DFT results

Crystal & Symmetry & Case & Theory & Remark & Result \\
\hline
Ca2Ag3Ga4Al & P-4m2 & neutral Ca vacancy, 30-atom cell & r²SCAN & - & density of states within about 0.4 eV of the Fermi energy 0.435 states/eV per atom \\
Sn$_{8}$Rh$_{5}$Ir & P-1 & - & r²SCAN & - & density of states within about 0.4 eV of the Fermi energy 0.486 states/eV per atom; ΔE$_{mix}$ vs. C2/m Rh$_{3}$Sn$_{4}$ and C2/m Ir$_{3}$Sn$_{4}$ -3.554 meV atom⁻¹ \\
TiHf$_{3}$N$_{4}$ & Cmmm & substitutional zirconium impurity at the hafnium site (site 2 of 2), 8.33% Zr & SCAN & - & density of states within about 0.4 eV of the Fermi energy 0.374 states/eV per atom \\
WTi$_{2}$Cr$_{2}$C$_{5}$ & R-3m & substitutional molybdenum impurity at the tungsten site, 1 in 4 & GGA-PBEsol & - & density of states within about 0.4 eV of the Fermi energy 0.513 states/eV per atom; degree of spin polarisation around E$_{F}$ 19.76 %; M$_{tot}$ per cell 8.484 Bohr magnetons; largest atomic spin magnetic moment 1.077 Bohr magnetons \\
TiZr$_{3}$N$_{4}$ & I4/mmm & substitutional hafnium impurity at the zirconium site (site 1 of 2), 8.33% Hf & r²SCAN & - & density of states within about 0.4 eV of the Fermi energy 0.390 states/eV per atom \\
Mo$_{3}$TaSe$_{6}$Te$_{2}$ & Cm & neutral vacant tellurium site (next to 1 Mo and 2 Ta), 24-atom cell & rev-vdW-DF2 & doubtful: the average over energy may be far from the value at the Fermi level itself, and can even change the other way & density of states within about 0.4 eV of the Fermi energy 0.205 states/eV per atom \\
Rh$_{2}$PdSe$_{4}$ & Fd-3m & substitutional ruthenium impurity at the rhodium site, 12.5% Ru & GGA-PBEsol & - & density of states within about 0.4 eV of the Fermi energy 0.543 states/eV per atom \\
Al$_{4}$Ni$_{2}$Ru$_{3}$Nb & Amm2 & - & HSE & - & density of states within about 0.4 eV of the Fermi energy 0.341 states/eV per atom \\
FeCo4Ni3B4 & Amm2 & - & HSE & doubtful: the cells may be in different spin or electronic states, so their differences needn't come from the stated change & density of states within about 0.4 eV of the Fermi energy 0.252 states/eV per atom; degree of spin polarisation around E$_{F}$ -27.30 % \\
Al$_{9}$WNbTa & Fmm2 & neutral tungsten antisite on the aluminum site (next to 8 Al, 2 Nb and 2 Ta), 36-atom cell & GGA-PBEsol & - & density of states within about 0.4 eV of the Fermi energy 0.368 states/eV per atom \\
L12-ordered PtFe$_{3}$ & - & substitutional gallium impurity at the iron site, 1 in 24 & GGA-PBEsol & - & density of states within about 0.4 eV of the Fermi energy 1.181 states/eV per atom; degree of spin polarisation around E$_{F}$ -25.51 %; largest atomic spin magnetic moment 2.599 Bohr magnetons \\
Sn$_{2}$Nb$_{2}$ZrHf & I4mm & neutral vacant hafnium site, 30-atom cell & N12 & - & density of states within about 0.4 eV of the Fermi energy 0.729 states/eV per atom \\
Al$_{3}$Mo$_{4}$ & I4/mmm & - & DFT-LDA & - & density of states within about 0.4 eV of the Fermi energy 0.549 states/eV per atom \\
WC-type MoN & P-6m2 & Sc substituting for Mo, 12.5% Sc & r²SCAN & - & density of states within about 0.4 eV of the Fermi energy 0.435 states/eV per atom \\
pentatitanium trisilicide & P6$_{3}$/mcm & substitutional tungsten impurity at the silicon site, 1 in 12 & HSE & - & density of states within about 0.4 eV of the Fermi energy 0.473 states/eV per atom \\
Al$_{2}$Mn$_{2}$YC & P4/mmm & substitutional germanium impurity at the carbon site, 1 in 4 & HSE & - & density of states within about 0.4 eV of the Fermi energy 0.343 states/eV per atom; degree of spin polarisation around E$_{F}$ -4.26 %; M$_{tot}$ per cell 23.63 Bohr magnetons; largest atomic spin magnetic moment 3.504 Bohr magnetons \\
Al$_{3}$NiPtCoZr$_{3}$ & P3 & neutral native cobalt interstitial, 27-atom cell & GGA-PBEsol & doubtful: the average over energy may be far from the value at the Fermi level itself, and can even change the other way & density of states within about 0.4 eV of the Fermi energy 0.566 states/eV per atom \\
Sr2Pt4Ga3Si & C222 & Zn substituting for Ga (4-fold site), 1 in 9 & r²SCAN & - & density of states within about 0.4 eV of the Fermi energy 0.409 states/eV per atom \\
AlGaTa$_{4}$C$_{2}$ & P-6m2 & substitutional phosphorus impurity at the carbon site, 1 in 8 & r²SCAN+D3(BJ)-ATM+SOC & - & density of states within about 0.4 eV of the Fermi energy 0.358 states/eV per atom \\
InSbTe$_{3}$ & Cm & - & DFT-LDA & - & density of states within about 0.4 eV of the Fermi energy 0.254 states/eV per atom \\
Al$_{2}$Nb$_{2}$Hf & P4/mbm & substitutional germanium impurity at the aluminum site, 1 in 12 & GGA-PBEsol & - & density of states within about 0.4 eV of the Fermi energy 0.614 states/eV per atom \\
GaCa$_{4}$P & P4/mmm & - & r²SCAN & - & density of states within about 0.4 eV of the Fermi energy 0.406 states/eV per atom \\
GaCu$_{2}$Mn & P4/mmm & neutral copper antisite on the gallium site, 32-atom cell & r²SCAN & - & density of states within about 0.4 eV of the Fermi energy 0.377 states/eV per atom; degree of spin polarisation around E$_{F}$ -0.91 %; M$_{tot}$ per cell 1.157 Bohr magnetons; largest atomic spin magnetic moment 3.813 Bohr magnetons \\
Zn$_{3}$Zr$_{3}$N & Fd-3m & - & OFR2 & - & density of states within about 0.4 eV of the Fermi energy 0.643 states/eV per atom \\
RhRu$_{4}$Sc$_{5}$ & P4/mmm & substitutional niobium impurity at the scandium site (site 2 of 3), 1 in 20 & rMS-RPBEl & - & density of states within about 0.4 eV of the Fermi energy 0.693 states/eV per atom \\
Al$_{2}$InPAs$_{2}$ & C2/m & - & MS0 & - & density of states within about 0.4 eV of the Fermi energy 0.336 states/eV per atom \\
IrTa & Pmma & substitutional chromium impurity at the iridium site (site 1 of 2), 1 in 12 & r²SCAN & - & density of states within about 0.4 eV of the Fermi energy 0.751 states/eV per atom \\
Pd$_{12}$Ca & P6/mmm & substitutional cadmium impurity at the palladium site (15-fold site), 8.33% Cd & r²SCAN+SOC & doubtful & density of states within about 0.4 eV of the Fermi energy 1.151 states/eV per atom \\
NbTiY$_{2}$Ge$_{2}$ & P-4m2 & neutral niobium antisite on the yttrium site, 24-atom cell & DFT-LDA & - & density of states within about 0.4 eV of the Fermi energy 0.851 states/eV per atom \\
C54 titanium disilicide & - & substitutional potassium impurity at the titanium site, 25% K & optB86b-vdW & - & density of states within about 0.4 eV of the Fermi energy 0.518 states/eV per atom \\
CoMn$_{2}$Ba$_{3}$O$_{9}$ & R3m & neutral vacant barium site (site 2 of 3), 30-atom cell & MS-B86bl & - & density of states within about 0.4 eV of the Fermi energy 0.355 states/eV per atom; degree of spin polarisation around E$_{F}$ -55.16 %; M$_{tot}$ per cell 4.001 Bohr magnetons; largest atomic spin magnetic moment 2.612 Bohr magnetons \\
MnAg$_{2}$SbSe$_{4}$ & Pmn2$_{1}$ & - & r²SCAN & - & density of states within about 0.4 eV of the Fermi energy 0.224 states/eV per atom; degree of spin polarisation around E$_{F}$ 21.08 %; largest atomic spin magnetic moment 4.250 Bohr magnetons \\